At the PET-OMat-S (machine-learned potential) level, TaNb5C6 (Amm2) shows a bulk modulus of 267 GPa.
At the PET-OMat-S (machine-learned potential) level, orthorhombic Ir2NiCuAl4 (#38) shows a bulk modulus of 178 GPa.
At the PET-OMAD-S (machine-learned potential) level, hexagonal IrGe (#194) shows a bulk modulus of 199 GPa.
At the rev-vdW-DF2 level, rhombohedral Bi2S2Se (#160) shows a bulk modulus of 36 GPa.
According to GGA-PBEsol, tetragonal NbNi2Si2 (#139) has a bulk modulus of 209 GPa.
According to DFT-LDA, MgZrIrIn (F-43m) has a bulk modulus of 156 GPa.
At the MACE-MPA-0+D3(BJ) (machine-learned potential) level, tetragonal K2HgGeSe4 (#121) shows a bulk modulus of 26 GPa.
According to HSE, rhombohedral Lu6MoO12 (R-3) has a bulk modulus of 160 GPa.
According to GGA-PBEsol, monoclinic FrAg2CuSe2 (#12) has a bulk modulus of 15 GPa.
According to GGA-PBEsol, monoclinic HfAu4Ag (#12) has a bulk modulus of 154 GPa.
According to r²SCAN, Cs4MgCdSi2 (C2/m) has a bulk modulus of 14 GPa.
At the r²SCAN level, tetragonal AgCuAlInSe4 (#82) shows a bulk modulus of 62 GPa.
According to GGA-PBEsol, trigonal MgZn2Bi2 (#164) has a bulk modulus of 45 GPa.
At the GGA-PBEsol level, tetragonal Hg4Cu3 (#139) shows a bulk modulus of 91 GPa.
At the PET-OMat-S (machine-learned potential) level, monoclinic InGaTa2O8 (#8) shows a bulk modulus of 161 GPa.
According to MACE-MPA-0 (machine-learned potential), Nb4VC3 (P63/mmc) has a bulk modulus of 252 GPa.
At the GGA-PBEsol level, PdAuAl2 (P-3m1) (on the lattice of PdAuIn2) shows a bulk modulus of 40 GPa.
According to r²SCAN, trigonal Sr2CdH6 (#164) (in the unit cell of Sr2MgH6) has a bulk modulus of 58 GPa.
According to r²SCAN, Sc3SnN2 (P63/mmc) has a bulk modulus of 138 GPa.
According to GGA-PBEsol, tetragonal Ti2NbAl (#123) has a bulk modulus of 129 GPa.
At the MEAM (force field) level, tetragonal Mn3Fe4 (#139) shows a bulk modulus of 151 GPa.
At the SevenNet-0 (machine-learned potential) level, orthorhombic LaRuSi2 (#63) shows a bulk modulus of 102 GPa.
According to MACE-MPA-0 (machine-learned potential), monoclinic KH2PO3Se (#8) has a bulk modulus of 20 GPa.
According to PET-OMAD-S+D3(BJ) (machine-learned potential), trigonal Ca2Al2Se3Te2 (#164) has a bulk modulus of 41 GPa.
According to r²SCAN, tetragonal TiMnIrNi (#131) has a bulk modulus of 197 GPa.
At the PET-MAD-S 1.6 (machine-learned potential) level, Hg3SnPb2As3Sb3 (Cm) shows a bulk modulus of 42 GPa.
At the HSE level, hexagonal Ti4SnSiN2 (#187) shows a bulk modulus of 184 GPa.
At the GGA-PBEsol level, rhombohedral Hf2PtNiSi2 (#160) (in the unit cell of Ti2PtNiSi2) shows a bulk modulus of 263 GPa.
At the GGA-PBEsol level, orthorhombic Mo3Pt4Co (#35) (in the unit cell of Mo3Ru4Co) shows a bulk modulus of 366 GPa.
At the PET-OMat-S (machine-learned potential) level, cubic ZrMnCoSn (#216) shows a bulk modulus of 148 GPa.
According to PET-OMat-S (machine-learned potential), hexagonal TiNiAl (#194) has a bulk modulus of 132 GPa.
At the SevenNet-l3i5 (machine-learned potential) level, hexagonal VNiGe (#187) shows a bulk modulus of 214 GPa.